Calculated properties

| Formula | Space group | Case | Theory | Remark | Result |
|---|---|---|---|---|---|
| w-AlN | - | Be–Hf complex (Be(Al)–Hf(Al)), ground-state structure at each charge state q | DD-r2SCAN | not checked against measurements | relaxation volume at charge +1, Fermi level at the top of the valence band 6.3 Å3; Ω_rel for q = +1 with E_F at the conduction-band minimum 13.4 Å3; strain derivative of the defect formation energy, dE_f/dε, for biaxial tension in the (001) plane, q = +1, E_F at the VBM -39 meV/%; strain sensitivity of the defect formation energy under [100] uniaxial tensile stress, signed minimum over orientations (q = +1, Fermi level at VBM) -16 meV/%; maximum strain derivative of the defect formation energy over orientations, uniaxial tension along [100], charge state +1, Fermi level at the VBM -11 meV/% |
| TeO2 glass | - | reaction Te-O + HF → Te-F + H-O of one molecule with one Te-O bond, a single typical 1.99 Å bond between the attacked Te (bound to 4 O) and the leaving O (bound to 2 Te, bond angle 126°) | PBE0-D3(BJ) on r2SCAN+rVV10 geometries | the same calculation in r2SCAN+rVV10 missed its lab check on reaction energies; a learned potential made the glass; other bonds change too; the molecule splits at another bond first; the attacked bond doesn't fully break | product-state energy with the free molecule plus empty glass as the zero of energy (negative = more stable) 0.49 eV |
| atomic Si adsorbed on Ni-terminated δ-Ni2Si(100) (axes b < a < c) precovered with 13.4 Si per nm² | - | surface cell area 1.05 nm² | RPBE//rev-vdW-DF2 | the same calculation in rev-vdW-DF2 missed its lab check on clean surfaces; the surface itself rearranges | E_ads − E_ads(clean surface), positive if weaker 0.56 eV |
| RuAl | Pm-3m | randomly placed Nb atoms on Al sites, 2.8 per 100 lattice sites, or 6% of the Al sites, atoms at rest, averaged over directions | PBEsol + Kubo-Greenwood | - | residual resistivity ρ_0 12.8 μΩ-cm; residual electrical resistivity normalized by defect concentration 4.5 μΩ cm per % of sites |
| bare (111)-oriented iridium surface | - | Cl atom (in Cl4W; bonded to W, and to Ir of the surface; one of 3 alike) of the adsorbed product of the step WCl5 → WCl4* + Cl*, at a coverage of 0.98/nm² | r2SCAN+rVV10 | the product may have lower forms | d(Cl–W) 2.40 Å; r(Cl_ads–Ir_surf) 2.45 Å; Δz above the uppermost heavy atom of the adsorbate-free surface 2.5 Å |
| 0.25 ML O(hcp)/Ru(0001)-(2×2) | - | Zn atom (bonded to 2 C, and to Ru of the surface) of intact adsorbed ZnMe2, at a coverage of 0.99/nm² | RPBE ΔSCF on r2SCAN+rVV10 geometries | its lab check passed, but had no case like this; its calibration, in a metal, may not carry over; at best metastable, as a reacted form is lower | Zn 2p3/2 BE (vs. E_F, one-point calibration to experiment) 1021.29 eV |
| zinc blende GaP | - | Cd–vacancy complex (Cd(Ga)–V(P)), ground-state structure at each charge state q | HSE06 | not checked against measurements | change in defect formation energy at -1.5% volumetric strain under hydrostatic deformation, charge state 0 -83 meV; change in defect formation energy at +1.5% volumetric strain under hydrostatic deformation, charge state 0 63 meV; formation energy relative to the unstrained crystal at -2% biaxial strain in the (001) plane, most stable orientation, defect charge 0 -165 meV; formation energy relative to the unstrained crystal at +2% biaxial strain in the (001) plane, most stable orientation, defect charge 0 59 meV; formation energy at -1% strain under [110] uniaxial stress relative to the unstrained crystal, charge state 0, energetically most favourable orientation -59 meV; formation energy at +1% strain under [110] uniaxial stress relative to the unstrained crystal, charge state 0, energetically most favourable orientation -7 meV |
| α-cristobalite SiO2(101) slab bearing 4.9 single silanols (≡Si-OH) per square nanometer of surface | - | band of the O-H stretch of weakly hydrogen-bonded OH bonded to Si (the lower in wavenumber of 2 such; one mode per cell) at the reacting site after the step O-SiMe3* + [AlMe2(OiPr)]2 → O-Al2Me3(OiPr)2* + SiMe4 (earlier: SiMe3(NMe2) binds at O-H and loses NMe2 as HNMe2), cell area 1.6 nm² | r2SCAN+rVV10 | the product may have lower forms | mean internuclear distance r of the bonds taking part in the stretch 0.966 Å; Cartesian spring constant between the bonded atoms along the internuclear axis 47.0 eV/Å²; d_HB(H···C) 2.49 Å |
| amorphous ternary oxide containing indium and zinc in a mole ratio of 1 to 1 | - | In atom (with a share of the trapped electrons; neighbours O at 2.11, 2.11 and 2.18 Å; nearest metal Zn at 2.90 Å; 1.37 Å from the defect) at an O vacancy (charge 0; the missing O was bonded to 2 In and 2 Zn; nearest metals In at 1.4 Å, Zn at 1.7 Å, In at 2.6 Å, Zn at 2.7 Å and Zn at 3.0 Å) | LAK ΔSCF on r2SCAN geometries | not checked against measurements; a learned potential made the glass; it may ionize in a larger cell | In 3d binding energy relative to the average for indium in the defect-free film -0.50 eV |
| amorphous In-Ga oxide (In:Ga = 1:1) | - | O atom (neighbours Ga at 1.94 Å (which has 4 O), Ga at 1.95 Å (4 O), Ga at 2.17 Å (5 O), In at 2.25 Å (5 O)), defect-free, quenched sample 8 | r2SCAN ΔSCF | not checked against measurements; a learned potential made the glass | O 1s binding energy relative to the average for oxygen in the defect-free film 0.81 eV |
| short-circuited W(110)/ZrO2(001)/W(110) capacitor with a polar Pca2_1 film | - | 8 cation planes thick, bcc W strained to fit the film, abrupt single-domain model, polarization counted from cubic fluorite, with 1/2 O removed and 1/2 F added for each outermost cation at its top interface, polarized away from the top interface, at the interface that the polarization points toward | r2SCAN+rVV10 | not checked against measurements | areal density of O(film)–W(electrode) contacts 8.8 per nm²; minimum d(O–W) across the interface (film O, electrode W) 2.01 Å; average O(film)–W(electrode) contact distance 2.08 Å; areal density of Zr(film)–W(electrode) contacts 28.8 per nm²; minimum d(Zr–W) across the interface (film Zr, electrode W) 2.83 Å; average Zr(film)–W(electrode) contact distance 3.25 Å |
| hydroxylated monoclinic HfO2(001), with 7.6 bridging OH per nm² | - | ordered monolayer of the silanetriol C12H28O3Si (O-H* + R-Si(OH)3 → O-Si(OH)2R* + H2O, R = dodecyl), 3.79 molecules per nm², 1 per cell | rev-vdW-DF2 | this kind of calculation missed its lab check; such tilts were far too large; the silanes aren't cross-linked | polar angle of the tail axis measured from the substrate normal 47 ° |
| P-4m2 InAlP2 doped with 6.8×10^20 cm^-3 Ge on P sites (3.12% substitution) | - | chemically ordered alloy, periodic neutral impurities, r2SCAN lattice of the undoped host, spin-orbit coupling neglected | LAK on r2SCAN geometries | not checked against measurements | change in VBM energy due to doping, with the host atom cores as reference 0.048 eV; valence-band-edge spectral weight after doping 77 %; fraction of the valence band edge state on germanium 7.2 %; E_v(minority spin) − E_v(majority spin) -0.118 eV; E_C(doped) − E_C(undoped) with the host cores aligned 0.018 eV; unfolded spectral weight of the conduction band minimum 99 % |
| θ-Al2O3 | C2/m | Mg on Al's site next to a vacancy of O, charge 0, spin 1/2, on the O site with 3 Al at a mean 1.83 Å and the Al site with 6 O at a mean 1.93 Å, about C1 symmetry, nucleus: O with 3 Al at 1.77 to 1.85 Å, 3.42 Å from the atom with the most spin | PBEsol on HSE06 geometries | this charge is never the stable one | ¹⁷O isotropic hyperfine coupling constant -16.9 MHz; anisotropic part b of the ¹⁷O hyperfine interaction (A∥ = a_iso + 2b) -2.72 MHz; ¹⁷O quadrupolar coupling constant C_Q 4.02 MHz; net unpaired spin inside the atomic Voronoi polyhedron 0.027 electrons |
| Ge dangling bond with three Ge back-bonds in the near-interface region of Ge(111) covered by GeO2 | - | 1.0 Å into the Ge from interface 1, total charge 0, reaction: Ge• + H2 → Ge-H + H | r2SCAN | one path at one site in one model; the released atom ends up bonded, not free; may include a change elsewhere in the stack; the reactants have a lower arrangement; not checked against measurements | forward barrier height 0.96 eV; energy difference between final and initial states, E_f − E_i 0.09 eV |
| Re | P63/mmc | free-standing 0.45 nm diameter [2-1-10] nanowire, 3 atoms per repeat | r2SCAN | magnetic here, unlike the bulk, perhaps spuriously; functionals differ widely on its moments; another spin state competes | g(E_F), electronic density of states per atom at the Fermi level 0.944 states/(eV atom) |
| a-SiBCN containing 8 at.% H (Si28B24N54C8H10 cell) | - | reaction B-N + CH3OH → B-OCH3 + H-N of one molecule with one B-N bond, one reaction site selected for a low transition state, bond length 1.45 Å, 3 N on the attacked B, 1 H and 2 B on the leaving N, angles to that bond at N of 104° and 118° | r2SCAN+rVV10 | this method missed its lab check on reaction energies; the glass is a bond-switching model; this glass's gap and easiest reactions may be those of defects; the attacked bond doesn't fully break | change in Gibbs free energy on reaction at 1 bar per gaseous species and 25 °C -1.60 eV; change in Gibbs free energy on reaction at 1 bar per gaseous species and 400 °C -0.84 eV; change in Gibbs free energy on reaction at 1 bar per gaseous species and 900 °C 0.14 eV |
| amorphous ternary oxide containing gallium and zinc in a mole ratio of 1 to 2 | - | O atom (bonded to 4 Zn; 2.79 Å from the defect) at an O vacancy (charge +2; the missing O was bonded to 1 Ga and 3 Zn; nearest metals Ga at 2.1 Å, Zn at 2.3 Å, Zn at 2.4 Å, Zn at 2.5 Å and Zn at 3.2 Å) | r2SCAN | not checked against measurements; a learned potential made the glass; without the cell's charged background, about 0.2 eV higher per unit of positive charge; with the core hole its sign may differ | ΔE_B(O 1s, initial state) with respect to the pristine-film O average -0.02 eV; initial-state oxygen 1s core-electron binding energy minus that of the same atom without the defect 0.41 eV |
| hexagonal BN | - | Si–vacancy complex (Si(B)–V(N)), at the measured lattice, charge -1, spin 1/2, about C2 symmetry, nucleus: B with 3 N at 1.45 to 1.48 Å, 3.58 Å from the atom with the most spin | PBEsol on HSE06 geometries | - | isotropic hyperfine parameter a for ¹¹B 0.88 MHz; ¹¹B anisotropic hyperfine constant b (A∥ = a + 2b) 1.46 MHz; ¹¹B quadrupolar coupling constant C_Q 3.27 MHz; net unpaired spin inside the atomic Voronoi polyhedron 0.020 electrons |
| hexagonal MoS2 (2H, P63/mmc) with 12.5% Ti occupancy of the Mo site (2.3×10²¹ Ti atoms/cm³) | - | layered crystal in bulk form, neutral dopant superlattice, r2SCAN+rVV10 cell parameters of the undoped host, SOC excluded | LAK on r2SCAN+rVV10 geometries | the same calculation in HSE06 missed its lab check | m_opt (pristine host, rigid-band model, equal hole density) 1.09 m_0; unscreened free-carrier plasma energy from rigid emptying of the undoped host's valence bands to the same hole concentration 2.42 eV |
| subsurface interstitial H under the Mo(111) surface | - | the most weakly bound atom of an adsorbed layer of 9.7 H atoms/nm² (5 per cell), with the others left on the surface, most stable site 2.15 to 4.3 Å deep | rev-vdW-DF2 | - | maximum displacement of a substrate atom due to all H atoms in the supercell 0.20 Å; substrate distortion energy E_dist per cell from all hydrogen atoms combined 0.46 eV |
| gaseous VPhCl3 | - | name: trichloro(phenyl)vanadium | ωB97M-V without VV10//ωB97X-D3(BJ) | - | molecular dipole moment 3.11 D |
| a single Fe adatom on Hf(0001) | - | - | transition-state theory on PBEsol | the same calculation in r2SCAN+rVV10 missed its lab check on barriers; the adatom is metastable, as it's lower once it enters or rearranges the surface; a lower route may have been missed; functionals disagree on its spin | jump rate per path along the easiest diffusion direction at 25 °C 1e+07 s⁻¹; jump rate per path along the easiest diffusion direction at 100 °C 1.5e+08 s⁻¹; jump rate per path along the easiest diffusion direction at 250 °C 3.3e+09 s⁻¹; jump rate per path along the easiest diffusion direction at 400 °C 1.8e+10 s⁻¹ |
| amorphous In-Zn oxide (In:Zn = 2:1) | - | O atom (bonded to 3 In and 1 Zn; 2.74 Å from the defect) at an O vacancy with one H 2.5 Å away (charge -1; as H on metal; the missing O was bonded to 4 In; the metals nearest to the vacant site are In at 1.6 Å, In at 1.9 Å, In at 2.4 Å, In at 2.6 Å and Zn at 3.6 Å) | LAK on r2SCAN geometries | such values missed their lab check; a learned potential made the glass; it may ionize in a larger cell; metals trap two of the electrons, and in HSE06 such forms are almost never as stable as charge +1 | ¹⁷O quadrupolar coupling constant C_Q -2.92 MHz |
| C replacing O, plus added H, near the interface of an amorphous SiO2 layer on amorphous InGaZnO4 | - | within non-crystalline InGaZnO4, 6.4 Å from interface no. 2 | HSE06 | one site in one model; one charge is only metastable; the glass itself may hold the carrier; includes a wider rearrangement of the stack; an unsure charge correction; its depth differs with its charge; this method missed its lab check | (+6/+5) charge transition level above the a-InGaZnO4 VBM -0.58 eV; (+5/+3) charge transition level above the a-InGaZnO4 VBM 2.99 eV |
| CoSi2 | Fm-3m, cubic | randomly placed Si vacancies, defect concentration 18% on the Si sublattice, 12.1 per 100 sites overall, FM starting configuration | r2SCAN on PBEsol geometries | the lattice partly rebuilt itself on relaxing; a cell changed shape, which a film might not allow; not fully relaxed; this functional tends to overestimate metals' moments | average local moment magnitude 0.03 Bohr magnetons; highest absolute value of the atom-resolved magnetic moments m_i 0.92 Bohr magnetons |
| non-crystalline In–Ga–Zn oxide with [In]:[Ga]:[Zn] = 3:2:1 | - | Ga atom (bonded to 5 O; to 6 O without the defect; 2.82 Å from the defect) at an O vacancy with one H 2.3 Å away (charge -1; as H on metal; the missing O was bonded to 2 In and 2 Ga; the metals nearest to the vacant site are In at 1.8 Å, Ga at 2.2 Å, In at 2.4 Å, Ga at 2.4 Å and In at 2.8 Å) | r2SCAN | not checked against measurements; a learned potential made the glass; metals trap two of the electrons, and in HSE06 such forms are almost never as stable as charge +1; without the cell's charged background, about 0.2 eV higher per unit of positive charge; with the core hole its sign may differ | ΔE_B(Ga 1s, initial state) with respect to the pristine-film Ga average 0.35 eV; initial-state gallium 1s core-electron binding energy minus that of the same atom without the defect 0.62 eV |
| H⁺ release from [Hg(C2H7NO)(H2O)3]²⁺ yielding [Hg(C2H7NO)(OH)]⁺ + 2 H2O in water | - | ligand, in any protonation state: ethanolamine | r2SCAN-D4/SMD//B3LYP-D4 with no outer waters and a literature proton hydration energy | the same calculation in ωB97M-V/SMD missed its lab check; the method's mean absolute error on like measurements is 4.0 log units | pKa value at 25 °C -5.0 |
| polar o-phase (Pca21) ZrO2 containing uncompensated O vacancies at a site concentration of 1.56% | - | (001) film, +2% biaxial strain, Zr32O63 supercell, uniform switching with O crossing the cation planes via Pbcm | LDA | the same calculation in r2SCAN+rVV10 missed its lab check; real films switch at far lower fields | homogeneous-switching coercive field from the path's steepest slope, forward 12.0 MV/cm; ideal coercive field from the steepest point of the switching energy profile, backward 12.0 MV/cm |
| one Ni adatom on strained Pt(111) (ε_xx = ε_yy = +3%) | - | - | PBEsol | - | distance to the closest Pt atom at the energetically most favorable site 2.36 Å; adatom z coordinate at its ground-state site, with the clean surface's topmost atom at z = 0 1.49 Å; Bader charge in the most favourable adsorption site 0.31 e; absolute value of the Hirshfeld-projected spin moment on the adatom, most stable site 0.32 Bohr magnetons; E(hcp) − E(fcc) 0.108 eV |
| near-interface V_Ga at HfO2/GaAs(110) | - | 5.0 Å into the GaAs from interface 2, the lower (110) face of GaAs against HfO2, at a site bonded to 4 As, Fermi level at the VBM of GaAs, against α-Ga | HISS | one site in one model; a broken-symmetry spin state; a hybrid's energy for a metal is a doubtful reference; not checked against measurements | E^f (q = -1) 4.77 eV |
| amorphous ternary oxide containing indium and gallium in a mole ratio of 3 to 1 | - | Ga atom (bonded to 4 O; 3.52 Å from the defect) at interstitial H (charge +1; as a hydroxyl; nearest metals In at 2.5 Å, In at 2.7 Å, In at 2.9 Å, In at 3.0 Å and In at 3.1 Å) | LAK on r2SCAN geometries | such values missed their lab check; a learned potential made the glass | ⁷¹Ga quadrupole coupling constant (C_Q) -24.3 MHz |